Computed values

Crystal & Space group & Theory & m$_{e}$* [m₀] \\
\hline
Ba2TiS4 & I4/mmm & r²SCAN+rVV10 & 0.24 \\
GdBe$_{3}$As$_{3}$ & R$\bar{3}$ & DFT-r2SCAN & 0.48 \\
TlGeClF2 & P21/m & r²SCAN+rVV10 & 1.10 \\
MnPS$_{3}$ (manganese phosphorus trisulfide) & P$\bar{3}$1m & r²SCAN+rVV10 & 1.20 \\
NaPbVCl$_{6}$ & P312 & r²SCAN+U+rVV10 & 19.00 \\
rhombohedral bismuth triiodide & R$\bar{3}$ & r²SCAN+rVV10 & 0.83 \\
bridgmanite (magnesium metasilicate) & - & DFT-r2SCAN & 0.46 \\
TlGeClF$_{6}$ & P1 & DFT-r2SCAN & 0.54 \\